compound  space group  method  remark  ω_max(Γ) [cm⁻¹]
CsH2KPd  I4mm, No. 107  GGA-PBEsol  without LO-TO splitting  1701
Pt8W  I4/mmm, No. 139  EAM (force field)  without LO-TO splitting  149
CdO4Rb2Zn2  C2/m, No. 12  GGA-PBEsol  without LO-TO splitting  461
Cu13Ni2  P-1, No. 2  MEAM (force field)  without LO-TO splitting  241
AlGe2Pd7  I4/mmm, No. 139  PET-MAD-S 1.6 (machine-learned potential)  without LO-TO splitting  246
Cl6PdTl2  Fm-3m, No. 225  GGA-PBEsol  without LO-TO splitting  345
Be2LiNaP2  P-3m1, No. 164  MACE-MPA-0+D3(BJ) (machine-learned potential)  without LO-TO splitting  642
Cu4MnSc5  P4/mmm, No. 123  GGA-PBEsol  without LO-TO splitting  241
BiNa3Sb2Sr3  P-62m, No. 189  GGA-PBEsol  without LO-TO splitting  197
Zr6C3O2  C2/m  MACE-MPA-0 (machine-learned potential)  without LO-TO splitting  557
Ba5AuAg4  P4/mmm  PET-MAD-S 1.6 (machine-learned potential)  without LO-TO splitting  101
Ag2Au3In  P-6m2, No. 187  SevenNet-l3i5 (machine-learned potential)  without LO-TO splitting  129
BaIn4Zn  Cmcm, No. 63  PET-OMAD-S (machine-learned potential)  without LO-TO splitting  166
Ag2CaSr  P4/mmm, No. 123  PET-MAD-S 1.6 (machine-learned potential)  without LO-TO splitting  175
IrSi2Ti2  C2/m, No. 12  GGA-PBEsol  without LO-TO splitting  511
AsBeLi  P63mc, No. 186  GGA-PBEsol  without LO-TO splitting  508
Cu2GePd6  C2/m, No. 12  PET-OMat-S (machine-learned potential)  without LO-TO splitting  220
As2Ir2Sr  I4/mmm, No. 139  GGA-PBEsol  without LO-TO splitting  264
Br6CdV2  C2/m, No. 12  SevenNet-l3i5+D3(BJ) (machine-learned potential)  not the ground state; without LO-TO splitting  277
CoCu5Ti6  Cmm2, No. 35  EAM (force field)  without LO-TO splitting  280
ZrSnS4  C2/c  PET-OMat-S+D3(BJ) (machine-learned potential)  without LO-TO splitting  335
Fe2PdNi6  C2/m  MACE-MPA-0 (machine-learned potential)  without LO-TO splitting  242
Cu2Ni5Ti  I4/mmm, No. 139  EAM (force field)  without LO-TO splitting  338
ScAsSe  Pnma  GGA-PBEsol  without LO-TO splitting  290
Zr3Te  P4/mmm  SevenNet-0 (machine-learned potential)  without LO-TO splitting  160
As5ScY4  I4/m, No. 87  GGA-PBEsol  without LO-TO splitting  213
Pt5Rh4  I4/mmm, No. 139  PET-MAD-S 1.6 (machine-learned potential)  without LO-TO splitting  195
NiPd2Sc4Zn  R-3m, No. 166  GGA-PBEsol  without LO-TO splitting  245
Ag5Cu4  Fmm2, No. 42  GGA-PBEsol  without LO-TO splitting  203
D022-Ni3Ti  -  MACE-MPA-0 (machine-learned potential)  without LO-TO splitting  229
AuGaSe2  Pna21, No. 33  GGA-PBEsol  without LO-TO splitting  258
InPt2Y  P21/m, No. 11  PET-MAD-S 1.6 (machine-learned potential)  without LO-TO splitting  178